1. Mg at the Σ5 (001) twist grain boundary in fcc Rh, 1 solute atom per 0.72 nm²: RPBE (remark: the same calculation in r2SCAN missed its lab check) segregation energy from a substitutional site in bulk Rh (negative if bound) (most stable site) -0.44 eV
2. bare TiN(100), reaction Ru(EtCp)2 → C14H17Ru* + H* (by C-H scission, on the surface's metal atoms; Ru(EtCp)2 = bis(ethylcyclopentadienyl)ruthenium) at a full inhibitor layer of acetylacetone (enol) (bound by Hacac → C5H7O2* + ½ H2; 3.4 per nm²), less one molecule per cell,, 1.78 nm² cell: rev-vdW-DF2//r2SCAN+rVV10 (remark: not checked against measurements; a product has no bond to the surface, and might desorb) reaction energy (from the separated reactants to the adsorbed products) 1.17 eV
3. pseudomorphic Zr on Ti(0001): PBEsol (remark: the same calculation in r2SCAN+rVV10 missed its lab check on wetting; the slab's magnetism may be an artefact; a layer relaxed to another structure in this method) energy per atom to add monolayer 1 from the unstrained bulk metal (negative if it wets) 0.06 eV, energy per atom to add monolayer 2 from the unstrained bulk metal 0.13 eV, change in surface energy from the first monolayer, against the bulk metal 0.13 J/m², binding energy per atom of the first monolayer against free atoms (positive if bound) 6.73 eV, energy per atom to bury the first monolayer under the substrate's top layer 0.28 eV
4. isolated Pd atom on free-standing Stone-Wales-defected graphene: RPBE on r2SCAN+rVV10 geometries (remark: not checked against measurements; the highest hop lies on one face, not in the crossing; assumes that the spin changes freely) barrier to pass through the sheet from where it lands 4.98 eV
5. a 2-atom Mo cluster on Si(111), with one CH3 on each top Si atom, lowest heaped or upright form: r2SCAN+rVV10 shortest Mo-Mo distance within the cluster 2.02 Å, shortest distance to a surface H atom 2.66 Å, net Bader charge on the cluster 0.07 e, net Hirshfeld spin moment on the cluster 0.2 μB, adhesion energy against the free cluster frozen in this shape (positive if bound) 0.30 eV
6. amorphous indium gallium zinc oxide with an atomic ratio of In:Ga:Zn = 1:1:2, O atom (bonded to 1 In, 1 Ga and 1 Zn; 1.95 Å from the defect) at interstitial H (charge +1; as a hydroxyl; nearest metals Ga at 2.3 Å, Zn at 2.4 Å, Ga at 2.7 Å, Zn at 2.9 Å and Ga at 3.6 Å): r2SCAN (remark: such values missed their lab check; a learned potential made the glass) quadrupole coupling C_Q of ¹⁷O -3.78 MHz, field-gradient asymmetry η 0.75
7. CCHC on the (10-15) surface of ruthenium: rev-vdW-DF2 (remark: this method missed its lab check) formation energy (against CH4(g) and H2(g)) 3.07 eV
8. amorphous indium gallium zinc oxide with an atomic ratio of In:Ga:Zn = 1:1:4, Ga atom (bonded to 4 O; 3.74 Å from the defect) at interstitial H (charge -1; as H on metal; nearest metals In at 1.8 Å, Ga at 2.4 Å, Zn at 2.6 Å, Zn at 2.7 Å and Ga at 3.3 Å): HSE06 on r2SCAN geometries (remark: such values missed their lab check; a learned potential made the glass; usually not the lowest form at this charge) quadrupole coupling C_Q of ⁷¹Ga 10.2 MHz
9. monoclinic HfO2 (space group P21/c, No. 14), nitrogen substituting for oxygen, at the O site with 3 Hf neighbors (average distance 2.08 Å), spin moment 1 μB in the +2 charge state and 0 μB in the +1 charge state, with the +2 charge state in a metastable structure: DD-r2SCAN (remark: one charge is never the lowest (negative U); such values missed their lab check) relaxation energy (charge +2, from the geometry of charge +1) 1.39 eV, Huang Rhys factor (charge +2, from the geometry of charge +1) 34, effective phonon energy (charge +2, along the +2/+1 configuration coordinate) 36 meV, relaxation energy (charge +1, from the geometry of charge +2) 1.42 eV, Huang Rhys factor (charge +1, from the geometry of charge +2) 34, effective phonon energy (charge +1, along the +2/+1 configuration coordinate) 37 meV
10. layered hexagonal (held flat) GaN with Zn on 6.25% of the cation sites and compensating vacancies on 2.08% of the N sites, stress-free, one quasi-random Ga45Zn3N47 cell: r2SCAN+rVV10 (remark: not checked against measurements) lattice constant a 3.322 Å, lattice constant c 4.663 Å
11. gas-phase reaction LaCl3(CO) → LaCl3 + CO: a collision-limit estimate on CCSD(T)//PBE0-D3(BJ) (remark: not checked against measurements) log10 of an upper bound on the high-pressure rate constant in s⁻¹ (200 °C) 12.0, log10 of an upper bound on the high-pressure rate constant in s⁻¹ (300 °C) 12.9
12. non-crystalline Ga2O3, O atom (bonded to 3 Ga at 1.85 to 1.97 Å), quenched sample no. 4, free of defects: LAK on r2SCAN geometries (remark: such values missed their lab check; a learned potential made the glass) quadrupole coupling C_Q of ¹⁷O 4.05 MHz
13. Mo(110) (clean surface), H2 adsorbed on a full inhibitor layer of aniline (bound by aniline → C6H6N* + ½ H2; 2.6 per nm²), 1.54 nm² periodic slab, gas held at 10 Pa: transition-state theory on optB88-vdW//r2SCAN+rVV10 (remark: r2SCAN+rVV10 missed its lab check on layers' densities and losses) log10 of the equilibrium fractional coverage by the intact molecule, ignoring reactions (250 °C) -7.2
14. gas-phase dissociative ionization e⁻ + BCl(NEt2) → BCl + NEt2⁺ (rearranged) + 2 e⁻: ωB97M-V//ωB97X-D3(BJ) (remark: not checked against measurements) thermochemical threshold energy at 0 K 8.61 eV
15. reaction Al(CH3CH(CH2)CH3)(dmap)* → Al(CH3CH(CH2)CH3)* + dmap* on Al-terminated θ-CuAl2(001), dmap: 1-dimethylamino-2-propoxide: rev-vdW-DF2 (remark: this method puts whole depositions too far uphill) reaction energy (each species adsorbed separately) 0.27 eV
16. initially clean Au(100) after adsorption of 17.8 Br atoms per nm², surface area of 1.34 nm² per cell: r2SCAN+rVV10 (remark: a rebuilt layer, which a real surface needn't reach; from a provisional projection) mean ICOHP of the intact back bonds to Au before the modification (lifted surface Au bonded to 4 Br of the added atoms) -0.83 eV, mean ICOHP of the intact back bonds to Au after the modification (lifted surface Au bonded to 4 Br of the added atoms) -0.21 eV
17. polar orthorhombic (Pca21) ZrO2 with Ti on 9.38% of the cation sites, stress-free, one quasi-random Zr29Ti3O64 cell, single domain, axis 1 the long one and 3 along the polarization as counted from fluorite: LDA (remark: not checked against measurements) elastic constant C11 333 GPa, elastic constant C22 375 GPa, elastic constant C33 355 GPa, elastic constant C23 114 GPa, elastic constant C13 88 GPa, elastic constant C12 128 GPa
18. gas-phase DEA channel W(CO)4(N2) + e⁻ → W(CO)3(N2)⁻ + CO: ωB97M-V//ωB97X-D3(BJ) (remark: not checked against measurements) thermochemical threshold energy at 0 K 0.10 eV
19. amorphous indium-gallium oxide (1:2 In:Ga), O atom (bonded to 1 In and 2 Ga at 1.85 to 2.12 Å), quenched sample no. 1, free of defects: HSE06 on r2SCAN geometries (remark: such values missed their lab check; a learned potential made the glass) quadrupole coupling C_Q of ¹⁷O 4.69 MHz
20. MgO, carbon substituting for oxygen, charge +2, spin 1, about C2v symmetry, nucleus: O with 6 Mg at 1.92 to 2.16 Å, 3.11 Å from the atom with the most spin, mean of 2 alike: HSE06 (remark: this charge is never the stable one) net p spin on the atom (in its PAW sphere) 0.017 electrons
21. gas-phase dissociative ionization e⁻ + ZrF4(PMe3) → ZrF3(PMe3)⁺ + F + 2 e⁻: PBE0-D3(BJ)//ωB97X-D3(BJ) (remark: not checked against measurements) thermochemical threshold energy at 0 K 11.96 eV
22. acid-hydrolytic rupture of the Si–N linkage of Si(NHSiH3)2(NH2)-NH2 (a molecular model of silicon nitride) by H3O⁺ in aqueous media, associative attack at 1 molar etchant, with 3 more water molecules included explicitly: r2SCAN-D4/SMD//B3LYP-D4 (remark: this method missed its lab check; the change with temperature is unreliable; the vibrations don't confirm a saddle; ωB97M-V's Si-N barriers are far below those from measured etch rates) log10 of the Eyring rate per bond in s⁻¹ (80 °C, 1 mol/L of etchant) 9.0, log10 of the Eyring rate per bond in s⁻¹ (160 °C, 1 mol/L of etchant) 8.9
23. 4H-SiC (space group P63mc), B on Si's site next to a vacancy of C, 4H polytype, charge 0, spin 1/2, on the hexagonal site of C and the quasi-cubic site of Si, about Cs symmetry, nucleus: C with 4 Si at 1.87 to 1.88 Å, 1.88 Å from the atom with the most spin: r2SCAN on HSE06 geometries net spin on the atom (in its Voronoi cell) 0.037 electrons
24. Zn_i in amorphous LaAlO3, net charge +2, mean of the cells: r2SCAN+rVV10 on r2SCAN geometries (remark: not checked against measurements; a learned potential made the glass; a lower path may be missing) barrier to migrate 10 Å from its lowest site 2.54 eV